Task: estimate the HSE06 result for the (10-10) surface of PbSnS2 (P-3m1) (4.7 Å film).
Answer: calculated smallest direct gap 1.264 eV

Task: estimate the HSEsol result for Pb2CdSTe2 (P-3m1).
Answer: calculated smallest direct gap 1.163 eV

Q: What does HSE12s give for a sheet of SbSeCl (P21/m) (1 layer)?
A: The calculated smallest direct gap is 2.000 eV.

Task: estimate the HISS result for the (001) surface of LiScSi2O6 (C2/c) (7.5 Å film).
Answer: calculated smallest direct gap 5.103 eV

Task: estimate the HSE12s result for the (010) surface plane of AgCdInSe3 (Cm) (8.5 Å thick film).
Answer: calculated smallest direct gap 2.066 eV

Q: What does HSE06+D3(BJ) give for NbSe2IBr (P-1)?
A: The calculated smallest direct gap is 1.822 eV.

Q: What does HISS give for a film, in (001) orientation, of TlCO2H (roughly 9 angstroms thick)?
A: The calculated smallest direct gap is 4.458 eV.

Task: estimate the vdW-DF-cx result for a (010) film of Rb2AgNbS4 (about 14 Å thick).
Answer: calculated smallest direct gap 1.664 eV

Q: What does HSE06 give for the (11-20) surface plane of CsRhSe2 (P-3m1) (11.6 Å thick film)?
A: The calculated smallest direct gap is 1.264 eV.

Task: estimate the HSE06 result for the (11-20) surface plane of Sr2CN2F2 (P-3m1) (6.0 Å thick film).
Answer: calculated smallest direct gap 3.475 eV

Q: What does HSE06 give for the (010) surface plane of CdGaNO (Pca21) (13.8 Å thick film)?
A: The calculated smallest direct gap is 1.818 eV.

Q: What does HSE06 give for LiVF6 (C2/m)?
A: The calculated smallest direct gap is 5.036 eV.

Q: What does HISS give for the (11-20) surface of InAl4As4Sb (R3m) (6.2 Å film)?
A: The calculated smallest direct gap is 1.008 eV.

Q: What does SCAN give for a nanosheet of ordered GaTe0.25S0.75 (Cm) (2-layer-thick film)?
A: The calculated smallest direct gap is 1.352 eV.

Task: estimate the optPBE-vdW result for the (110) surface plane of Cs2ThH2S4 (P-1) (6.5 Å thick film).
Answer: calculated smallest direct gap 2.272 eV

Q: What does HSE06 give for the (100) surface plane of PbCdZn2Se4 (I-4) (15.3 Å thick film)?
A: The calculated smallest direct gap is 2.257 eV.

Task: estimate the sX-LDA result for In2Al3P4Sb (R3m).
Answer: calculated smallest direct gap 0.775 eV and hole mass (harmonic mean over directions) 0.275 m_e

Q: What does HSEsol give for a nanosheet of PtTeSe4 (P-1) (layer count 1)?
A: The calculated smallest direct gap is 1.187 eV.

Q: What does LDA give for Be2ZnTe3 (Cc)?
A: The calculated smallest direct gap is 2.321 eV.

Q: What does LDA give for a sheet of NaSnBr3 (Cmc21) (2 layers)?
A: The calculated smallest direct gap is 2.395 eV.

Q: What does HSEsol give for the (100) surface of Ga2AlSb3 (Cmc21) (19.4 Å film)?
A: The calculated smallest direct gap is 1.367 eV.

Q: What does HSE06 give for the (001) surface plane of CdHg2SeO6 (P-1) (13.9 Å thick film)?
A: The calculated smallest direct gap is 2.934 eV.

Experiment gives In0.5Al0.5N (alloy, wurtzite, P63mc) an optical gap of 2.56 eV (film, sputtered on sapphire, degenerate n-type 10^20-10^21 cm-3, Burstein-Moss shifted).
Task: estimate the HSE12s result for the (010) surface plane of ordered In0.5Al0.5N (Pna21) (10.0 Å thick film).
Answer: calculated smallest direct gap 2.551 eV

Q: What does PBEsol give for MgSnSb2 (I-42d)?
A: The calculated smallest direct gap is 0.340 eV.

Q: What does r²SCAN give for the (100) surface of BeHgZn3Te5 (Imm2) (6.4 Å film)?
A: The calculated smallest direct gap is 1.492 eV.

Task: estimate the HSE06 result for the (100) surface of ScTaCo2Bi2 (Pmn21) (8.6 Å film).
Answer: calculated smallest direct gap 0.692 eV

Q: What does HSE06 give for the (001) surface of Ag2TlAsS4 (I222) (12.1 Å film)?
A: The calculated smallest direct gap is 2.648 eV.

Q: What does TASK give for the (001) surface plane of Sc2InN3 (Cmcm) (4.5 Å thick film)?
A: The calculated smallest direct gap is 2.442 eV.

Task: estimate the HSEsol+SOC result for the (100) surface of AuAsO4 (I-4) (6.0 Å film).
Answer: calculated smallest direct gap 3.433 eV

Task: estimate the HSE06 result for the (100) surface plane of Hf2N2Se (Immm) (7.1 Å thick film).
Answer: calculated smallest direct gap 2.175 eV

Q: What does mBEEF give for InNbO3 (R-3)?
A: The calculated smallest direct gap is 1.209 eV.

Q: What does HSE06 give for TaCoNiSi3 (R3m)?
A: The calculated smallest direct gap is 1.217 eV.